HSE06 on r2SCAN geometries run on low-density a-InGaZnO4 (ρ = 4.75 g/cm³), Zn atom (neighbours O at 1.85 and 1.96 Å; H at 1.55 Å; nearest metal In at 3.24 Å; 1.55 Å from the defect) at interstitial H (charge -1; as H on metal; nearest metals Zn at 1.6 Å, In at 2.5 Å, Zn at 2.7 Å, Zn at 3.0 Å and In at 3.1 Å) (remark: such values missed their lab check; a learned potential made the glass; usually not the lowest form at this charge; includes a lasting rearrangement of the glass) finished: C_Q(⁶⁷Zn) = 54.4 MHz, EFG asymmetry parameter η = 0.68